compound	space group	case	theory	remark	result
HfZrO4	Pc	Sr on Hf's site next to W on Hf's site, polar orthorhombic phase, Hf and Zr in alternate (001) planes, charge +1, spin 1/2, about C1 symmetry, nucleus: O with 1 Hf at 2.08 Å, 1 O at 2.08 Å, 1 Zr at 2.10 Å and 1 Sr at 2.32 Å, with the most spin	HSE06	this charge is never the stable one	principal component of A(¹⁷O) with the smallest absolute value 40.7 MHz; ¹⁷O principal hyperfine coupling constant (middle by magnitude) 41.7 MHz; principal component of A(¹⁷O) with the largest absolute value -249 MHz; core correction A1c to the ¹⁷O Fermi-contact hyperfine coupling 83.0 MHz
rs-Zn₀.₆₇Mg₀.₃₃O doped with 8.33 cat.% Na and compensated by V_O on 4.17% of the O sites	-	relaxed lattice parameters and positions (zero stress), one Zn₂₈Mg₁₆Na₄O₄₆ SQS, no configurational averaging	PBEsol	the same calculation in HSE06 missed its lab check	theoretical electronic band gap (counting any defect levels) 1.1 eV
ligand redistribution RhHF₅(g) + AlH₃(g) → RhH₂F₄(g) + AlH₂F(g)	-	-	ωB97M-V//ωB97X-D3(BJ)	not checked against measurements; a species has a lower, rearranged form; a species is a high-lying quartet, not what would really form	ΔrH(298 K) -268.4 kJ mol⁻¹; reaction Gibbs free energy (T = 100 °C, p = 1 bar) -276.7 kJ mol⁻¹; reaction Gibbs free energy (T = 200 °C, p = 1 bar) -279.4 kJ mol⁻¹; reaction Gibbs free energy (T = 300 °C, p = 1 bar) -282.4 kJ mol⁻¹; reaction Gibbs free energy (T = 400 °C, p = 1 bar) -285.4 kJ mol⁻¹
WC	P6̄m2, No. 187	WC-type crystal, [1̄21̄0] shear loading on (101̄1), cell otherwise free to relax	RPBE	-	shear force per unit deformed area at 19.5% shear strain 34.5 GPa; shear force per unit deformed area at 21% shear strain 34.3 GPa; shear force per unit deformed area at 21.9% shear strain 33.6 GPa; shear force per unit deformed area at 22.8% shear strain 32.8 GPa; shear force per unit deformed area at 24.5% shear strain 30.4 GPa
cerium-doped α-Ga₂O₃ (R-3c), 3.12% Ga-site substitution, 1.3×10²¹ cm⁻³	-	periodically doped with neutral impurities, r2SCAN cell parameters from before doping, excluding SOC	HSE06 on r2SCAN geometries	not checked against measurements; one dopant per cell can't show mixed charge states	number of mobile carriers per dopant in the bands of the host 0.00
6-atom Pd cluster on β-Si₃N₄(101̄0) with 4.5 NH₂ and 4.5 NH per nm²	-	lowest total energy among the structures sampled, no cluster-surface reaction	PBEsol	the same calculation in r2SCAN+rVV10 missed its lab check; may include a change of the surface itself; an atom lies within the surface	energy gain per atom on clustering of isolated adatoms (positive if clustering is favourable) 0.78 eV; adatom detachment energy (one atom, final state an isolated adatom) 0.97 eV
glassy GeSe	-	one He atom, at the minimum-energy site of one simulation cell, centre 2.96 Å from the closest atom of the guest-free glass, closest contact He···Se = 3.08 Å	rev-vdW-DF2 on r2SCAN+rVV10 geometries	not checked against measurements; a learned potential made the glass	energy of solution from the gas phase (negative if energetically favourable) 0.07 eV
2H-WSe₂	-	complex formed by an interstitial H atom and a vacant Se site, 2H polytype, at the measured lattice, charge 0, Cs symmetry, atom: the defect's H, with 2 W as neighbours	r2SCAN	-	largest wavenumber from the one-atom partial Hessian (rest of the lattice frozen) 1196 1/cm; second-highest vibrational wavenumber from the single-atom partial Hessian (all other atoms frozen) 1166 1/cm; Einstein wavenumber along the softest principal axis (all other atoms fixed) 422 1/cm
an extra Mn atom in amorphous Si2N2O	-	charge +1, Fermi level at mid-gap, mean over cells' lowest sites	PBEsol on r2SCAN geometries	not checked against measurements; a learned potential made the glass; the guest binds to a flaw of the glass in some cells	solution energy with bulk manganese as the reference state 1.81 eV; formation energy with μ_Mn set to the energy of an isolated Mn atom -2.74 eV
pristine anatase TiO₂(101)	-	ordered monolayer of the carboxylic acid C12H22O2 (R-COOH → RCOO* + H*, R = undec-10-enyl, H* on a surface anion)	r2SCAN+rVV10 on rev-vdW-DF2 geometries	this kind of calculation missed its lab check	grafting density σ with minimum energy per molecule (σ = 2.58, 3.45 or 5.17) 3.45 molecules/nm²
CHCN* fragmentation step giving CH* + CN* on a HfN(100) slab with an Hf/N mixed termination	-	-	rev-vdW-DF2	not checked against measurements	reaction energy with each species adsorbed separately 1.28 eV
clean Ir(111) surface	-	F atom (bonded to Ta; 4.4 Å above the adsorbate-free surface's top heavy atom) of intact adsorbed TaF5, adsorbed at a surface density of 0.98 × 10¹⁴ per cm²	r2SCAN+rVV10	-	r(F-Ta) 1.86 Å
gas-phase insertion reaction of SiF₂ with RuOF₄ giving RuO(SiF₃)F₃	-	-	ωB97M-V//ωB97X-D3(BJ) (ωB97X-V for some structures)	this method missed its lab check on activation energies	ΔH‡ (298 K, singlet path, vs. separated reactants) 0.0 kJ mol⁻¹
amorphous In-Zn mixed oxide with a molar In-to-Zn ratio of 1:1	-	Zn atom (neighbours O at 1.96, 2.01 and 2.02 Å; H at 1.61 Å; nearest metal Zn at 2.78 Å; 1.61 Å from the defect) at an O vacancy holding one H (charge 0; as H on metal; the missing O was bonded to 1 In and 2 Zn; nearest metals Zn at 1.8 Å, Zn at 1.9 Å, In at 2.7 Å, Zn at 3.2 Å and Zn at 3.7 Å)	r2SCAN	not checked against measurements; a learned potential made the glass; the isotropic part lacks core polarization; this form is never the stable one in HSE06	zinc-67 isotropic hyperfine constant 13.1 MHz; ⁶⁷Zn hyperfine tensor eigenvalue closest to zero 12.2 MHz; principal ⁶⁷Zn HFCC (middle in magnitude) 12.7 MHz; principal ⁶⁷Zn hyperfine coupling constant of largest magnitude 14.6 MHz
MoN	Pnma, No. 62	fluorine trapped by the nitrogen vacancy, fluorine with 6 Mo and 2 N in its coordination shell	r2SCAN	-	shortest F-Mo interatomic distance 2.19 Å; shortest F-N interatomic distance 2.77 Å; distance from F to the nearest ideal N lattice site (vacant) 0.29 Å
Ag₂Ca	Imma, No. 74	-	PBEsol	not checked against measurements	squared Drude plasma frequency (ħω_p)² along a 33.7 eV²; ħ²ω_p² (Drude, E ∥ b) 22.4 eV²; cc component of the squared intraband plasma frequency, (ħω_p,cc)² 24.7 eV²